crystal & space group & method & result \\
\hline
SrMgPd & Pnma & r²SCAN & bare plasma frequency ω$_{pl}$ 3.91 eV; RMS Fermi velocity 6.13 ×10⁵ m/s; ρλ 20.8 ×10⁻¹⁶ Ω m²; ω$_p$,min 3.48 eV; maximum plasma frequency 4.24 eV; ρλ along the most favorable axis 17.5 ×10⁻¹⁶ Ω m² \\
CaPd$_2$Zn$_4$ & P4$_2$/mnm & r²SCAN & number of electrons in occupied 4d states per Pd atom 9.6; occupied Pd 4d band center relative to the Fermi level -3.22 eV; number of electrons in occupied 3d states per Zn atom 10; occupied Zn 3d band center relative to the Fermi level -7.43 eV \\
La$_5$Sc & P-62m & r²SCAN & net magnetization 0.00 μB per atom \\
Na$_4$HgP$_2$ & R-3m & r2SCAN+rVV10 & valence-band separation E$_{v1}$ − E$_{v2}$ 0.00 eV \\
ThI2Br2 & C2/m & r2SCAN+rVV10 & m$_h$* (DOS) 2.2 mₑ; valence-band effective DOS at 300 K 8.2e+19 cm⁻³; valence-band separation E$_{v1}$ − E$_{v2}$ 0.07 eV \\
MnRu$_2$ & Cmcm & r²SCAN & EFG V$_{zz}$ (Mn) -0.51 ×10²¹ V/m²; manganese electric field gradient (EFG) asymmetry parameter 0.85; magnitude of C$_Q$(Mn) 4.07 MHz; Mn NQR frequency ν$_{NQR}$ (highest line) 1.10 MHz \\
LiEuSb & Pnma & r2SCAN+rVV10 & formation energy from the elements -1.12 eV/atom \\
Rb$_3$Bi(AsO$_4$)$_2$ & P-3m1 & r²SCAN & minimum arsenic–oxygen bond distance d$_{min}$ 1.65 Å; minimum bismuth–oxygen bond distance d$_{min}$ 2.33 Å; minimum rubidium–oxygen bond distance d$_{min}$ 2.68 Å \\
MgMnSc$_4$S$_8$ & R3m & r²SCAN & energy above the convex hull 72 meV/atom; cohesive energy 5.10 eV/atom; theoretical density 2.82 g/cm³ \\
SrGaBi & Pnma & r2SCAN+rVV10 & imaginary part of the interband dielectric function at 3 eV 12; imaginary part of the interband dielectric function at 5 eV 6.3 \\
Ag$_7$CoF$_{12}$ & P-1 & r2SCAN+U & mean atomic volume 13.9 Å3/atom \\
Bi$_2$ZnS$_4$ & C2/m & r²SCAN & number of electrons in occupied 6s states per Bi atom 1.9; occupied Bi 6s band center relative to the valence band maximum -9.99 eV; number of electrons in occupied 6p states per Bi atom 2.2; number of electrons in occupied 3d states per Zn atom 10; occupied Zn 3d band center relative to the valence band maximum -6.32 eV; number of electrons in occupied 3p states per S atom 4.8 \\